- rhombohedral HgCdSeS (R3m): r²SCAN bulk modulus 55 GPa
- triclinic BaMg3TiN4 (P-1): r²SCAN bulk modulus 107 GPa
- monoclinic Sn4TeS3 (Pm): HSE calculated E_gap 0.7 eV
- Sm2Os2Al (Immm): r²SCAN (remark: 4f moments left out) net spin moment 0.0 μB/atom